DFT results

[HSE06+D3(BJ)] As₃Cl₃S₂Se [R3, no. 146]: mean electron effective mass = 0.37 electron masses